Calculated properties

We ran DFT (r2SCAN) on Na$_{4}$InRh$_{3}$Se$_{8}$ (sodium indium rhodium selenide) (R$\bar{3}$m, no. 166) and found that its formation energy is -0.86 eV per atom.
We ran hybrid DFT (HSE06) on intermetallic NiPtBi$_{3}$ (P2$_{1}$/m, no. 11) and found that its calculated band gap is 0.00 eV.
When intermetallic Ca$_{2}$AuGa (Amm2, no. 38) is calculated with r2SCAN+SOC, the density of states within about 0.2 eV of the Fermi level is 0.732 states/eV per atom and the mean Fermi velocity is 4.255 10⁵ m/s.
We ran DFT-LDA on a (001) slab of CsBF$_{4}$ (Pnma, no. 62) (11.5 Å film) (remark: doubtful: it includes the strain energy of another functional's geometry) and found that its surface energy is 0.16 J/m².
We ran PET-OMat-S+D3(BJ) (machine-learned potential) on an Au$_{Ga}$ center in chalcopyrite AgGaSe$_{2}$ (1 in 8) and found that its substitution energy is 2.42 eV.
We ran DFT (r2SCAN) on a neutral Sn vacancy in Cu2HgSnSe3Te (Cm) (32-atom cell) and found that its mean outward shift of the defect site's first shell of neighbours is -0.186 Å and its largest shift of a host atom is 0.416 Å.
When a H$_{O}$ center in ceria (CeO$_{2}$) (Fm$\bar{3}$m, no. 225) (1 in 32) is calculated with DD-RSH-CAM, the calculated gap between filled and empty levels is 0.000 eV, the net spin moment of the cell is 1 μB and the largest spin moment on one atom is 0.083 μB.
We ran Stillinger-Weber (force field) on CdZn$_{4}$S$_{2}$Se$_{3}$ (R3m, no. 160) and found that its lowest optical phonon at the zone centre (negative if imaginary) is 48.56 cm⁻¹.